First-principles data

Pd2Ag2Al (I4/mmm, no. 139), +3% shear, axes [100] and [001] by EAM (force field) -> ΔE vs. the undeformed cell 2.420 meV per atom, shearing stress (τ) 1.601 GPa
ScInAlN3 (P3m1, no. 156), under biaxial strain of +2% in the (0001) plane, other dimensions fixed by r²SCAN -> ΔE vs. the undeformed cell 13.78 meV per atom, average in-plane stress (tensile positive) 10.18 GPa
Mg6ZnO7 (I4/mmm, no. 139), +0.8% (110) biaxial strain by r²SCAN -> ΔE vs. the undeformed cell 1.110 meV per atom, average in-plane stress (tensile positive) 2.600 GPa
CdSb2 (I4122, no. 98), under biaxial strain of +1.5% in the (110) plane, other dimensions fixed by r²SCAN -> ΔE vs. the undeformed cell 3.810 meV per atom, average in-plane stress (tensile positive) 1.216 GPa